DFT results

Q: What does r²SCAN+rVV10 give for C12H10O2 (space group No. 2)?
A: The m* of holes at 11° from the a-axis is 6.9 mₑ, the effective hole mass 5° away from the [111] direction is 9.9 mₑ and the effective hole mass 12° away from the [01−1] direction is 15 mₑ.

Task: estimate the r²SCAN+U+rVV10 result for Mo3SeBr7 (space group P3m1).
Answer: hole effective mass mh* in the (001) plane 5.1 mₑ and m*h,∥c 6.4 mₑ

Task: estimate the r²SCAN+rVV10 result for (NH4)4Rh(NO3)Cl6 (space group No. 155).
Answer: hole effective mass mh* in the (001) plane 5.6 mₑ

Q: What does r2SCAN give for natrite (Na2CO3)?
A: The mh* along b is 2.0 mₑ, the m* of holes at 8° from the a-axis is 3.0 mₑ and the mh at 8° to the (001) plane normal is 37 mₑ.

Q: What does r²SCAN+rVV10 give for Rb2CeBr4Cl2 (space group No. 12)?
A: The mh* along b is 1.2 mₑ, the effective hole mass 24° away from the [10−1] direction is 7.5 mₑ and the effective hole mass 14° away from the [101] direction is 35 mₑ.

Q: What does r²SCAN+rVV10 give for C14H2F10N2 (space group No. 14)?
A: The mh* along a is 8.6 mₑ.

Q: What does r²SCAN+U+rVV10 give for Na2Mn3I2Cl6 (space group R-3m)?
A: The hole effective mass mh* in the (001) plane is 1.4 mₑ.

Q: What does r²SCAN+rVV10 give for RbKSe3 (space group No. 36)?
A: The m*h,∥c is 1.5 mₑ, the mh* along a is 1.8 mₑ and the mh* along b is 12 mₑ.

Q: What does r2SCAN give for Na2Rh2NpS6 (space group C2/m)?
A: The mh* along b is 6.1 mₑ and the m* of holes at 4° from the a-axis is 15 mₑ.

Task: estimate the r²SCAN+rVV10 result for C16H22N2O4S (space group No. 1).
Answer: m* of holes at 7° from the a-axis 0.81 mₑ and effective hole mass at 9 degrees from the direction perpendicular to the a–c plane 5.5 mₑ

Q: What does r2SCAN give for K2LiAl3F12 (space group No. 166)?
A: The hole effective mass mh* in the (001) plane is 12 mₑ and the m*h,∥c is 4.5 mₑ.

Q: What does r2SCAN give for CsTlAg2F6 (space group No. 146)?
A: The hole effective mass mh* in the (001) plane is 7.3 mₑ and the m*h,∥c is 6.7 mₑ.